First-principles data

[PET-OMat-S (machine-learned potential)] monoclinic In₄NP₂As (space group Pm), (100) biaxial strain, ε = -2%: E(ε) − E(0) = 8.292 meV/atom, average in-plane normal stress (+ tensile, − compressive) = -2.864 GPa
[DFT (r2SCAN)] monoclinic C₆H₇NO₃ (space group P2₁/m): calculated smallest direct gap = 3.844 eV
[DD-RSH-CAM] rhombohedral Ti₃Y₄O₁₂ (space group R3̄): calculated electronic band gap = 5.46 eV
[hybrid DFT (HSE06)] tetragonal CoRh₂As (space group I4/mmm): density of states within about 0.2 eV of the Fermi energy = 0.290 states/eV per atom, DOS spin polarization near EF = 8.44 %, maximum site-projected spin moment = 2.295 Bohr magnetons
[DFT (r2SCAN)] Ba3Ga3Si2SbO14 (space group P321): formation enthalpy = -2.73 eV per atom
[r²SCAN+D3(BJ)] stibnite (Sb₂S₃), uniaxial strain ∥ [001]: +0.75%: longest Sb–neighbour distance in the first coordination sphere = 2.832 Å, mean transverse strain ε_trans = -0.178 %
[rSCAN] hexagonal CoTi₃Hf₃Sb₂ (space group P6̄2m): formation enthalpy = -0.46 eV per atom
[hybrid DFT (HSE06)] tetragonal Pt₅ScSb (space group P4/mmm), at 4.5 GPa: cell volume per atom = 16.8 Å³/atom
[DFT (LDA)] Au4AgCuAl2 (space group R-3m), +2.25% shear strain between [11-20] and [1-100]: density of states within about 0.2 eV of the Fermi energy = 0.257 states/eV per atom
[DFT (r2SCAN)] BaSrMg5Ag5 (space group Pmmm): cell volume per atom = 24.0 Å³/atom
[SevenNet-0 (machine-learned potential)] rhombohedral CoNi₇ (space group R3̄m): minimum optical phonon frequency ω_min at the Γ point (imaginary modes negative) = 99.53 cm-1
[r²SCAN+D3(BJ)] MgAl2SnO6 (space group P-3m1), at 6 GPa: cell volume per atom = 10.4 Å³/atom